Compound	Symmetry	System	Functional	Remark	Result
Y2VO5	C2/c, #15	Fe replacing vanadium (Fe_V), substituted fraction x = 1/4	PBEsol	-	net spin moment of the cell 6.926 μB; largest spin moment on one atom 3.560 μB
ScHf2NbO8	C2, #5	N replacing O (N_O) (4-fold site), substituted fraction x = 1/16	LDA	-	net spin moment of the cell 1 μB; largest spin moment on one atom 0.543 μB
SiN2	Pa-3, #205	Sb replacing Si (Sb_Si), substituted fraction x = 1/8	r2SCAN	-	net spin moment of the cell 0.999 μB; largest spin moment on one atom 0.238 μB
scheelite-type scandium orthovanadate	I41/a, #88	Mn replacing vanadium (Mn_V), substituted fraction x = 1/4	PBEsol+U	-	net spin moment of the cell 1.999 μB; largest spin moment on one atom 1.985 μB
KCrS2	R3m	neutral O interstitial, 28-atom cell	r²SCAN-L	-	net spin moment of the cell 21 μB; largest spin moment on one atom 2.972 μB
RbLiCrO4	P31c	Cl substituting for O (5-fold site), 1 in 24	WC	-	net spin moment of the cell 1 μB; largest spin moment on one atom 0.798 μB
Ba3Hf2ZrO9	P-3m1, #164	neutral vacant Ba site (Vac_Ba) (site 1 of 2), 45 atoms/cell	PBEsol	-	net spin moment of the cell 1.992 μB; largest spin moment on one atom 0.099 μB
Ga3AlN4	Pmm2, #25	Si replacing N (Si_N) (next to 1 Al and 3 Ga), substituted fraction x = 1/16	PBEsol	-	net spin moment of the cell 1 μB; largest spin moment on one atom 0.223 μB
MgVO3	Cmcm, #63	Nb replacing Mg (Nb_Mg), substituted fraction x = 1/6	PBEsol	-	net spin moment of the cell 9 μB; largest spin moment on one atom 1.472 μB
Mg2CdHgTe4	P3m1, #156	Ga replacing Hg (Ga_Hg), substituted fraction x = 1/4	r²SCAN+D3(BJ)	doubtful: the moment doesn't fit the electron count, so bands are partly filled on this k-mesh	net spin moment of the cell 0.556 μB; largest spin moment on one atom 0.120 μB
CdZn6O7	C2	N substituting for O (site 1 of 4), 14.3% N	PBEsol+D3(BJ)	-	net spin moment of the cell 1 μB; largest spin moment on one atom 0.524 μB
CuMnSeTe	Cm, #8	neutral Se-on-Te antisite (Se_Te), 32 atoms/cell	HISS	-	net spin moment of the cell 0.556 μB; largest spin moment on one atom 4.442 μB
Na2FeBr4	Cmmm, #65	Cl replacing Br (Cl_Br) (5-fold site), 25% Cl doping	HSE06	-	net spin moment of the cell 4 μB; largest spin moment on one atom 3.695 μB
cubic cesium cadmium trichloride	Pm-3m, #221	neutral vacant Cs site (Vac_Cs), 35 atoms/cell	PBEsol	doubtful	net spin moment of the cell 0.138 μB; largest spin moment on one atom 0.006 μB
geikielite (magnesium titanium trioxide)	R-3, #148	Bi replacing Mg (Bi_Mg), substituted fraction x = 1/8	optB86b-vdW	-	net spin moment of the cell 0.998 μB; largest spin moment on one atom 0.402 μB
WMo3Se7Te	Pm	neutral Mo vacancy (next to 6 Se), 24-atom cell	rVV10	doubtful	net spin moment of the cell 0.444 μB; largest spin moment on one atom 0.173 μB
RbCrCl3	C2/c, #15	Bi replacing Cr (Bi_Cr) (site 2 of 2), substituted fraction x = 1/8	PBEsol	not the ground state; doubtful: two programs disagree under PBEsol	net spin moment of the cell 29 μB
germanium	P-3m1, #164	substitutional Ta dopant (Ta_Ge), substituted fraction x = 1/36	PBEsol	doubtful	net spin moment of the cell 0.388 μB; largest spin moment on one atom 0.214 μB
In6AlAs4Sb3	R3m, #160	neutral vacant In site (Vac_In) (site 1 of 6), 42 atoms/cell	PBEsol	doubtful: it relaxed to a cell whose proportions differ from the given one's by over 8%	net spin moment of the cell 0.554 μB; largest spin moment on one atom 0.096 μB
KYO2	P63/mmc	neutral K vacancy, 32-atom cell	r2SCAN	-	net spin moment of the cell 1 μB; largest spin moment on one atom 0.086 μB
BaMnS2O8	R-3, #148	neutral vacant O site (Vac_O) (4-fold site), 36 atoms/cell	PBEsol	-	net spin moment of the cell 15 μB; largest spin moment on one atom 4.330 μB
In2MnZnF6	Fm-3m, #225	Fe replacing Mn (Fe_Mn), substituted fraction x = 1/4	PBEsol	-	net spin moment of the cell 19 μB; largest spin moment on one atom 4.319 μB
CoSeBr	P-1, #2	Bi replacing Se (Bi_Se), substituted fraction x = 1/12	r2SCAN	-	net spin moment of the cell 1 μB; largest spin moment on one atom 0.603 μB
Ag2ZnSnS4	I-42m	Ru substituting for Ag, 1 in 10	r2SCAN	-	net spin moment of the cell 3.006 μB; largest spin moment on one atom 1.986 μB
M'-yttrium orthotantalate	P2/c, #13	Na replacing Ta (Na_Ta), 12.5% Na doping	PBEsol	-	net spin moment of the cell 4 μB; largest spin moment on one atom 0.749 μB
Cs2MnSe2	Ibam, #72	neutral F interstitial (F_i), 30 atoms/cell	TASK	not the ground state	net spin moment of the cell 28.99 μB; largest spin moment on one atom 4.511 μB
Mg2HgZnS4	I-42m, #121	Au replacing Zn (Au_Zn), substituted fraction x = 1/5	r2SCAN	-	net spin moment of the cell 1 μB; largest spin moment on one atom 0.267 μB
beta′-molybdic oxide	-	Zn replacing Mo (Zn_Mo) (site 2 of 2), substituted fraction x = 1/8	AM05	-	net spin moment of the cell 4 μB; largest spin moment on one atom 1.384 μB
CsNbP2O8	C2/m, #12	Cl replacing O (Cl_O) (site 3 of 3), substituted fraction x = 1/24	optB88-vdW	-	net spin moment of the cell 1 μB; largest spin moment on one atom 0.662 μB
Hf3ZrO8	Pm, #6	P replacing O (P_O) (site 2 of 8), substituted fraction x = 1/16	r2SCAN	-	net spin moment of the cell 1 μB; largest spin moment on one atom 0.425 μB
orthorhombic dicadmium stannate	-	Mo replacing Sn (Mo_Sn), substituted fraction x = 1/4	r2SCAN	doubtful: the moment doesn't fit the electron count, so bands are partly filled on this k-mesh	net spin moment of the cell 1.812 μB; largest spin moment on one atom 1.120 μB
K2Li3I5	C2/m, #12	Mg replacing Li (Mg_Li) (4-fold site), substituted fraction x = 1/9	PBEsol+D3(BJ)	-	net spin moment of the cell 1 μB; largest spin moment on one atom 0.490 μB